Simulation summary

trigonal SnTaZrTe$_{6}$ (P3m1)
functional: LDA
density of states within about 0.2 eV of the Fermi level: 0.563 states/eV per atom

tetragonal Ti$_{2}$TaHfN$_{4}$ (I4/mmm)
functional: PBEsol
density of states within about 0.2 eV of the Fermi level: 0.419 states/eV per atom
shear modulus (Hill average): 181.2 GPa
Young's modulus (Hill average): 454.6 GPa
elastic constant C11: 674.2 GPa
elastic constant C12: 127.9 GPa
elastic constant C13: 119.9 GPa

trigonal Co$_{3}$Fe$_{2}$Ge (P$\bar{3}$m1)
functional: HSE06
density of states within about 0.2 eV of the Fermi level: 0.115 states/eV per atom
spin polarisation near the Fermi level: 98.64 %
shear modulus (Hill average): 108.2 GPa
Young's modulus (Hill average): 272.9 GPa
elastic constant C11: 354.2 GPa
elastic constant C12: 115.1 GPa

Ag, ε$_{biax}$ = +1.5% in the (110) plane, all other strains zero
functional: HSE06
density of states within about 0.2 eV of the Fermi level: 0.238 states/eV per atom
mean Fermi velocity: 16.06 10⁵ m/s

tetragonal In$_{2}$Co$_{2}$Sr (I4/mmm)
functional: PBEsol
density of states within about 0.2 eV of the Fermi level: 0.529 states/eV per atom

tetragonal CdAlLa$_{2}$ (P4/mmm)
functional: PBEsol+SOC
density of states within about 0.2 eV of the Fermi level: 0.904 states/eV per atom
mean Fermi velocity: 2.727 10⁵ m/s

tetragonal CuTaTi$_{2}$ (P4/mmm)
functional: PBEsol
density of states within about 0.2 eV of the Fermi level: 1.261 states/eV per atom
mean Fermi velocity: 3.110 10⁵ m/s
Drude plasma energy (mean over directions): 5.199 eV
Drude plasma energy (in the basal plane): 5.555 eV
Drude plasma energy (along c): 4.400 eV
resistivity times mean free path, ρλ (mean over directions): 6.900 10⁻¹⁶ Ω m²

cubic ZnScAl$_{2}$ (F$\bar{4}$3m)
functional: HISS+SOC
density of states within about 0.2 eV of the Fermi level: 0.548 states/eV per atom